DFT results

DFT (r2SCAN) predicts that stetindite (cerium(IV) silicate) has a κL along a at 300 K (BTE, r2SCAN) of 10.29 W/(m·K), a κL along b at 300 K (r2SCAN, phonon BTE) of 10.29 W/(m·K), a r2SCAN BTE lattice thermal conductivity along c at 300 K of 13.01 W/(m·K), a MFP below which phonons contribute 50% of κ_lat at 300 K (r²SCAN, BTE) of 37.1 nm, an isotope-pure κph at T = 300 K, averaged over directions (BTE, r2SCAN) of 11.24 W/(m·K) and a Γ_4ph/Γ_total of heat-carrying phonons at 300 K (r2SCAN, BTE) of 5.0 %.
Meep, on r²SCAN+U with the gap of HSE06 gives triclinic Zn₂V₄O₉ (P1̄) a wire-grid polarizer extinction ratio at 193 nm of 36.8 dB and a transmission of the wire grid at 193 nm of 24 %.